amorphous SiO2 with 4.1 OH per nm², aniline adsorbed, 1.45 nm² cell by transition-state theory on HSE06-D3(BJ)//r²SCAN+rVV10 (remark: not checked against measurements; one patch of a glass that a learned potential made; the slab has a lower form) => kB T² d ln k_des/dT for molecular desorption at 250 °C 1.06 eV, lg(k_des/s⁻¹), molecular desorption, T = 150 °C 4.7, lg(k_des/s⁻¹), molecular desorption, T = 250 °C 7.2, lg(k_des/s⁻¹), molecular desorption, T = 350 °C 8.8, lg(k_des/s⁻¹), molecular desorption, T = 450 °C 9.9
amorphous Si3N4, surface groups: 4.3 NH2/nm² + 4.3 NH/nm², HfCl4 adsorbed on a full inhibitor layer of methanesulfonic acid (bound by MeSO3H + NH2* → CH3SO3* + NH3; 3.4 per nm²), less one molecule per cell,, lateral cell area: 1.16 nm² by transition-state theory on r²SCAN+rVV10 (remark: not checked against measurements; a better pose may have been missed; one patch of a glass that a learned potential made; the slab has a lower form; with estimated vibrations) => kB T² d ln k_des/dT for molecular desorption at 250 °C 1.24 eV, log10(A_des / s⁻¹) for molecular desorption at 250 °C 18.2, lg(k_des/s⁻¹), molecular desorption, T = 150 °C 3.4, lg(k_des/s⁻¹), molecular desorption, T = 250 °C 6.2, lg(k_des/s⁻¹), molecular desorption, T = 350 °C 8.1